Simulation summary

Compound, Case, Functional, Remark, Minimum bond distance r_min(Si–N) [angstrom], Largest bonded Si–N distance [angstrom]
clean β-Si3N4(0001) slab, "surface Si atom (bonded to 4 N; 0.6 Å below the adsorbate-free surface's top heavy atom) beside reacted MoF6 (split into F3Mo (on N) and 3 × F (on Si)), surface concentration Γ = 0.67 nm⁻²", r²SCAN+rVV10, "the surface is metastable, as it has a lower form; other products may be lower", 1.69, 1.93